Calculated properties

We ran r2SCAN with spin–orbit coupling on Rb$_{2}$HgO$_{2}$ in I4/mmm, tetragonal and found that its valence spin splitting is 0.00 meV, its valence spin splitting coefficient α is 0.00 eV Å, its conduction spin splitting is 0.00 meV and its conduction spin splitting coefficient α is 0.00 eV Å.
We ran r2SCAN with spin–orbit coupling on ZrSe$_{2}$Br$_{2}$ in P-1, triclinic and found that its valence spin splitting is 0.00 meV, its valence spin splitting coefficient α is 0.00 eV Å, its conduction spin splitting is 0.00 meV and its conduction spin splitting coefficient α is 0.00 eV Å.